DFT results

[SG4] Cs2NaLuF6 (Fm-3m): formation energy from the elements = -3.23 eV per atom
[r²SCAN] KTl2InBr4 (P2/m), (100) in-plane biaxial strain of -1.6%: energy relative to the unstrained structure = 0.889 meV atom⁻¹, avg. in-plane stress (+ = tension) = -0.244 GPa